Simulation summary

Compound; System; Functional; Remark; Result
α-cristobalite SiO2 (101) with silanol number αOH = 4.9 nm⁻² (single silanols); "N atom (in C10H18HfNO; bonded to 2 C and Hf) of the adsorbed product of the step O-Hf(C5H5)(NMe2)2* + iPrOH → O-Hf(C5H5)(NMe2)(OiPr)* + HNMe2 (earlier: HfCp(NMe2)3 binds at O-H and loses NMe2 as HNMe2), 0.61 nm⁻² coverage"; r²SCAN ΔSCF on r²SCAN+rVV10 geometries; "not checked against measurements; the product may have lower forms"; "core-level N 1s binding-energy shift relative to N bonded to 2 C and Hf in gaseous HfCp(NMe2)3, a mean over 3 such atoms 0.30 eV; initial-state N 1s binding energy shift vs. N bonded to 2 C and Hf in gas-phase HfCp(NMe2)3, mean of 3 such atoms 0.81 eV; final-state effect in the N 1s core-level binding energy shift with respect to N coordinated to 2 C and Hf in gas-phase (C5H5)Hf(NMe2)3, averaged over 3 such atoms -0.51 eV"
w-aluminum nitride; hafnium atom occupying an aluminum lattice site complexed with a gallium atom occupying an aluminum lattice site, charge -1, atom: N with 3 Al at 1.79 to 1.95 Å and 1 Hf at 2.02 Å, 2.0 Å from the defect; r²SCAN ΔSCF; such values missed their lab check; "ΔEB(N 1s) relative to the perfect crystal -2.09 eV; N 1s initial-state CLS vs. defect-free bulk -1.85 eV; final-state relaxation contribution to the N 1s BE shift from the perfect-lattice value -0.24 eV"